* Li3Cr2PaTe6 (C2/m): r2SCAN+rVV10 average Bader volume per Li atom 4.1 Å³, average Bader volume per Cr atom 13.5 Å³, average Bader volume per Pa atom 22.0 Å³, average Bader volume per Te atom 40.5 Å³